First-principles data

formula; system; functional; remark; result
glassy Ta2O5; one N2 molecule; r2SCAN on r2SCAN+rVV10 geometries; "not checked against measurements; a learned potential made the glass; in some cells a lower path may be missing, or what the saddle joins is unconfirmed, or the top is approximate, as no saddle converged"; "barrier to permeation (highest point of the easiest path through the glass, relative to the free gas, median over 5 cells) 2.96 eV; barrier to diffusion (highest point of the easiest path through the glass, relative to the lowest site, median over 5 cells) 2.47 eV"
non-crystalline silicon oxycarbide containing 9 atom % C but no H (simulation cell Si42C10O64); one H2O molecule, at one cell's bottleneck, centred 2.4 Å from the nearest atom of the undisturbed glass, closest contact H to O 1.98 Å; r2SCAN on r2SCAN+rVV10 geometries; "not checked against measurements; the glass is a bond-switching model; for the intact gas, which may also react with the glass; the gas only turns or shifts at the saddle; the top is approximate, as no saddle converged"; "barrier to permeation (highest point of the easiest path through the glass, relative to the free gas) 0.06 eV; barrier to diffusion (highest point of the easiest path through the glass, relative to the lowest site) 0.64 eV"